First-principles data

With transition-state theory with Eckart tunneling on ωB97M-V//ωB97X-D3(BJ), we obtain for the gas-phase reaction Hf(CH3O)3Cp + HOSiH2OSiH2OH → Hf(OSiH2OSiH2OH)(CH3O)3 + CpH (path: direct proton transfer from the second OH; second reactant: a molecular model of a pair of neighbouring silanols; surface modeled: silica) (remark: not checked against measurements) a log₁₀ of the rate coefficient in cm³ molecule⁻¹ s⁻¹ at 100 °C in the high-pressure limit of -17.1, a log₁₀ of the rate coefficient in cm³ molecule⁻¹ s⁻¹ at 200 °C in the high-pressure limit of -17.2, a log₁₀ of the rate coefficient in cm³ molecule⁻¹ s⁻¹ at 300 °C in the high-pressure limit of -17.3 and a log₁₀ of the rate coefficient in cm³ molecule⁻¹ s⁻¹ at 400 °C in the high-pressure limit of -17.3.
Calculations on an O atom (bonded to H and C, and to Hf of the surface) of intact adsorbed HCOOH on bare m-HfO2(-111) surface (0.76 nm⁻² coverage) with r2SCAN ΔSCF on r2SCAN+rVV10 geometries (remark: its lab check passed, but had no case like this; at best metastable, as a reacted form is lower) yield an O 1s core-electron binding energy (CEBE) from the adsorbate-free substrate's vacuum level on a scale anchored to one measured line of 538.24 eV, a binding energy offset of the oxygen 1s photoemission peak from the substrate's own peak of 2.75 eV, an initial-state part of BE(O 1s) − BE(substrate O 1s) of 1.46 eV and a final-state contribution to the O 1s core-level shift relative to the substrate peak of 1.29 eV.
With binary-encounter-Bethe (BEB) theory on Hartree-Fock orbitals with an ωB97M-V threshold, we obtain for gaseous Ru(CO)2(CNMe) (name: dicarbonyl(methyl isocyanide)ruthenium) (remark: not checked against measurements; Hartree-Fock's electronic state may differ from DFT's) a peak electron-impact TICS of 18.0 Å² and an incident electron energy at maximum ionization cross section of 82 eV.
With HSE, we obtain for oxygen vacancy with incorporated fluorine near the interface between amorphous SiO2 and the amorphous InGaZnO4 beneath it (z = 3.3 Å into amorphous InGaZnO4, with z = 0 at interface 1) (remark: one site in one model; includes a wider rearrangement of the stack; not checked against measurements) a binding energy with respect to atomic F (positive = exothermic binding), q = +1 → +1 of 5.18 eV.
With HSE06 on r2SCAN geometries, we obtain for an O atom (bonded to 1 In, 1 Ga and 1 Zn; 2.98 Å from the defect) at an O vacancy (charge +2; the missing O was bonded to 3 Ga and 1 Zn; nearest metals Ga at 2.1 Å, Zn at 2.3 Å, Ga at 2.4 Å, Ga at 2.4 Å and Ga at 3.1 Å) in low-density a-InGaZnO4 model with ρ = 5.53 g·cm⁻³ (remark: such values missed their lab check; a learned potential made the glass) a ¹⁷O C_Q of 6.00 MHz.
With r²SCAN, we obtain for an interstitial O2 molecule in amorphous In-Ga-Zn oxide (In:Ga:Zn = 2:3:1) (charge -1, as a superoxide ion, with O bonded to In at 2.18 Å, and O bonded to Ga at 2.04 Å) (remark: a learned potential made the glass) an O–O bond length of 1.316 Å, a wavenumber of the highest harmonic normal mode of the defect in a frozen host of 1222 cm^-1 and a Bader charge averaged over those O atoms of -0.39 e.
Calculations on Vac_{Y} in cubic yttrium sesquioxide (Ia-3, #206) (charge +1, spin 1, on the Y site with 6 O at a mean 2.28 Å, about C1 symmetry, nucleus: Y with 6 O at 2.21 to 2.33 Å, 2.28 Å from the atom with the most spin) with HSE (remark: the state is in doubt) yield a net spin within the atom's Voronoi cell of -0.009 electrons, a s-orbital spin population in the atom's PAW sphere of -0.001 electrons, a p-orbital spin population in the atom's PAW sphere of -0.006 electrons, an atomic d spin population ρ_d (PAW sphere) of -0.011 electrons and a f-orbital spin population in the atom's PAW sphere of 0.001 electrons.
Calculations on an O atom (bonded to 3 Ga; 2.82 Å from the defect) at an O vacancy (charge +2; the missing O was bonded to 3 Ga; nearest metals Ga at 2.3 Å, Ga at 2.4 Å, Ga at 2.7 Å, Ga at 3.0 Å and Ga at 3.3 Å) in amorphous Ga2O3 with HSE06 on r2SCAN geometries (remark: such values missed their lab check; a learned potential made the glass) yield a ¹⁷O C_Q of 5.61 MHz.
Calculations on Ce-doped polar orthorhombic ZrO2 (Pca2₁) with Ce on 6.25% of cation sites ((111) film, ε_xx = ε_yy = 0%, single SQS cell (Zr30Ce2O64), lowest unconstrained switching pathway found, 32 f.u. switched) with HSE06 on r2SCAN+rVV10 geometries yield a calculated E_gap (at the transition state) of 4.1 eV.
Calculations on the (100) surface plane of TiSi2 (titanium disilicide) (Fddd, #70) (axes: 4.8 × 8.3 × 8.5 Å) with optB88-vdW//rev-vdW-DF2 (remark: not checked against measurements; in this method the crystal is unstable against its neighbouring phases) yield a specific surface energy of 2.1 J m-2.
With HSE06 on r2SCAN geometries, we obtain for an O atom (bonded to 3 In and 1 Zn; 2.73 Å from the defect) at an O vacancy (charge 0; the missing O was bonded to 3 In and 2 Zn; nearest metals In at 1.5 Å, Zn at 2.2 Å, Zn at 2.3 Å, In at 2.6 Å and In at 2.6 Å) in amorphous In-Zn oxide (In:Zn = 1:5) (remark: such values missed their lab check; a learned potential made the glass) a ¹⁷O C_Q of 3.99 MHz.
Calculations on splitting of chemisorbed SiH3Cl into adsorbed SiH2Cl and a hydrogen adatom on Si-terminated Mo3Si(110) with harmonic transition-state theory on optB88-vdW//rev-vdW-DF2 (remark: the same calculation in rev-vdW-DF2 missed its lab check on barriers) yield a log10 of the forward rate constant in s⁻¹ at 200 °C of 10.5, a log10 of the forward rate constant in s⁻¹ at 300 °C of 11.0, a log10 of the forward rate constant in s⁻¹ at 400 °C of 11.4 and a log10 γ at 300 °C, γ = reaction probability per gas-surface collision of 0.0.
With r2SCAN+rVV10, we obtain for a free-standing (010) slab of monoclinic (P21/c) ZrO2 with 8 cation layers (no adsorbates) (remark: not checked against measurements) a cation Bader charge averaged over cation layer 1 on both sides (layer 1 = outermost) of 2.62 e, a cation Bader charge averaged over cation layer 2 on both sides (layer 1 = outermost) of 2.66 e, a cation Bader charge averaged over cation layer 3 on both sides (layer 1 = outermost) of 2.67 e and a cation Bader charge averaged over cation layer 4 on both sides (layer 1 = outermost) of 2.67 e.
Calculations on the reaction SiBr3N(CH3)2* → SiBr2N(CH3)2* + Br* on Si-terminated tetragonal MoSi2(112) with RPBE//rev-vdW-DF2 (remark: the reactant is unbound in this method, so this means little) yield an activation energy from the adsorbed reactant of 0.68 eV.
With r2SCAN-D4//ωB97X-D3(BJ), we obtain for the gas-phase dissociative electron attachment e⁻ + SnMe3Cl → SnMe3 + Cl⁻ (remark: not checked against measurements) a 0 K thermochemical limit for the reaction of 0.65 eV.
With CCSD(T)//PBE0-D3(BJ), we obtain for the gas-phase reaction SiHMe(OEt)2 → SiMe(OEt) + EtOH (remark: not checked against measurements) a heat of reaction at 298 K (ΔH, negative if exothermic) of 289.2 kJ mol⁻¹.
Calculations on B_{Si} in alpha-quartz silicon(IV) oxide (spin-polarized, total moment 1 μB at charge state 0 and 0 μB at charge state -1) with HISS (remark: this method missed its lab check) yield an acceptor ionization energy (0/1-) of 2.62 eV and a (0/1-) level's depth below the conduction band minimum of 6.35 eV.
Calculations on polar orthorhombic (Pca21) ZrO2 with Sc on 6.25% of the cation sites and compensating vacancies on 1.56% of the O sites ((001) film at 0% biaxial strain, one quasi-random Zr30Sc2O63 cell) with r2SCAN+rVV10 (remark: not checked against measurements) yield a one third of the trace of the static dielectric tensor at fixed strain of 24.8, an out-of-plane static dielectric constant at fixed strain of 27.3, a mean electronic dielectric constant of 5.00, an ε_11^S (static, a = long axis) of 21.1, a κ along b (static, fixed strain) of 26.1 and a static dielectric constant along the polar c axis at fixed strain of 27.3.
With rev-vdW-DF2, we obtain for PF3 adlayer on the Ru/Si-terminated RuSi(110) surface (CsCl structure) (surface cell area 0.97 nm²) (remark: at best metastable in rev-vdW-DF2; a forced packing, past saturation) a WF at 7.2 per nm² of 5.39 eV and a Bader net charge per adsorbed species (mean) at 7.2/nm² of -0.05 e.
Calculations on a single gas-phase pair of neutral Cr and Bi atoms (lowest state identified, atoms colliding head-on, vs. initial relative kinetic energy) with scalar-relativistic CCSD(T) (remark: not checked against measurements) yield a distance of closest approach at 300 eV of 0.904 Å, a distance of closest approach at 1000 eV of 0.660 Å and a distance of closest approach at 3000 eV of 0.4756 Å.
With r2SCAN-D4//ωB97X-D3(BJ), we obtain for the gas-phase dissociative ionization e⁻ + MoCl2(NCMe) → MoCl2 + MeCN⁺ + 2 e⁻ (NCMe: acetonitrile) (remark: not checked against measurements) a 0 K thermochemical limit for the reaction of 13.59 eV.
With BEEF-vdW on rescaled rev-vdW-DF2 geometries, we obtain for Ge in place of one Ta atom 4.2 Å below the Si-terminated TaSi2(10-12) surface (remark: the same calculation in rev-vdW-DF2 missed its lab check on pure metals) a substitution energy E_sub (Ge on the Ta site, elemental solid reference states) of 4.50 eV.
Calculations on the Ruddlesden-Popper phase Sr4Ti3O10 ((001) film clamped to the lattice of SrVO3, space group Cmce) with DD-PBE0 on r2SCAN+rVV10 geometries (remark: not checked against measurements) yield a calculated E_gap of 3.6 eV.
Calculations on TiBr4 on fluorinated α-Al2O3(0001) with 15.3 bridging F/nm² (intact molecule, surface coverage 0.73 nm^-2) with r2SCAN+rVV10 (remark: not checked against measurements) yield an adsorption energy (negative if bound) of -0.38 eV.